crystal, method, remark, nearest-neighbor Rh distance at the step foot [Å], Bader charge at the step's foot [e], absolute Hirshfeld spin moment at the foot of the step [μB]
single Ru adatom at a close-packed step of Rh(100), DFT (PBEsol), functionals disagree on its spin, 2.46, 0.18, 0.57